First-principles data

compound  symmetry  system  theory  remark  solution energy (without zero-point energy) [eV]  solution energy (with zero-point energy) [eV]
MoC  P-6m2  one F atom captured by the C monovacancy, F next to 6 Mo and 8 C, including the vacancy's formation, F taken from F2 gas, removed C referred to the pure element  r²SCAN  not checked against measurements  -0.77  -0.73